Computed values

Ti interstitial migration in hexagonal V₂AlC (P6₃/mmc) was studied in r2SCAN, where its magnetic moment of Ti (in the lowest state) equals 0 μB, its relaxation volume (in the lowest state) equals 18.3 Å³ and its shortest Ti-C distance (in the lowest state) equals 2.08 Å.